crystal  symmetry  theory  result
Sr₃PtAl₂InSb₂  #38  rMS-RPBEl  density of states within about 0.2 eV of the Fermi level 0.309 states/eV per atom
KGaOTe  #25  GGA-PBEsol  density of states within about 0.2 eV of the Fermi level 0.187 states/eV per atom; mean Fermi velocity 9.597 10⁵ m/s
Ti₂SiGe  #47  rev-vdW-DF2  density of states within about 0.2 eV of the Fermi level 0.594 states/eV per atom; mean Fermi velocity 3.561 10⁵ m/s
MnCo₂Ni  #119  GGA-PBEsol  density of states within about 0.2 eV of the Fermi level 1.400 states/eV per atom; mean Fermi velocity 1.903 10⁵ m/s; spin polarisation near the Fermi level 29.88 %; largest spin moment on one atom 1.811 μB; magnetocrystalline anisotropy (positive for an easy axis) 0.047 meV/atom; magnetocrystalline anisotropy per volume (positive for an easy axis) 0.731 MJ/m³